{"compound": "Si-Si bond cleavage in SiHF₂-SiH₃ (a cluster model of silicon) by NH₂O⁻ in aqueous solution", "system": "plus 3 explicit H2O, etchant conc. 1 M, proceeding associatively on a path other than the lowest found", "method": "ωB97M-V/SMD//B3LYP-D4", "remark": "this method missed its lab check; rough, as a constrained structure stands in for a saddle", "ΔG‡(25 °C, largest rise from reactants or any earlier minimum) [kJ mol⁻¹]": 45.4}
{"compound": "the aqueous cleavage of the Si-O bond of Si(CH3)(OH)2-OSi(OH)3 (a cluster model of a low-k organosilicate) by H3PO4 with H3O⁺", "system": "3 further explicit waters, etchant at 1 mol/L, its parts already together, an alternative to the lowest path found, associative path", "method": "PBE0-D3(BJ)/SMD//B3LYP-D4", "remark": "this method missed its lab check", "ΔG‡(25 °C, largest rise from reactants or any earlier minimum) [kJ mol⁻¹]": 80.5}
{"compound": "Si–N scission by HF₂⁻(aq) at SiF₂-NH in cyclo-SiF₂NH(SiH₂NH)₃ (Si3N4 cluster model)", "system": "3 extra explicit H2O, [etchant] = 1 M, associative pathway", "method": "ωB97M-V/SMD//B3LYP-D4", "remark": "this method missed its lab check; ωB97M-V's Si-N barriers are far below those from measured etch rates", "ΔG‡(25 °C, largest rise from reactants or any earlier minimum) [kJ mol⁻¹]": 28.4, "decadic logarithm of the Eyring–Polanyi rate per bond in s⁻¹ at 25 °C with etchant at 1 mol dm⁻³": 7.8, "log_10 of the per-bond second-order Eyring rate constant (M⁻¹ s⁻¹) at 25 °C in the dilute limit": 7.8}
{"compound": "the aqueous cleavage of the Ga-O bond of Ga(OH)2(H2O)-OGa(OH)2(H2O) (a cluster model of Ga2O3) by H2SO4", "system": "3 further explicit waters, etchant at 1 mol/L, its parts already together, a path on which the metal first binds the new group", "method": "PBE0-D3(BJ)/SMD//B3LYP-D4", "remark": "this method missed its lab check; the metal has fewer neighbors than in many solids, so may react far more easily than its film; the metal may hold too few waters; ωB97M-V's barriers on metals are below measured ones; forms with a further bridge, which can be much lower, were left out", "ΔG‡(25 °C, largest rise from reactants or any earlier minimum) [kJ mol⁻¹]": 48.7, "log10(k_Eyring/s⁻¹) per bond at 25 °C with 1 mol/L pre-associated etchant": 4.3}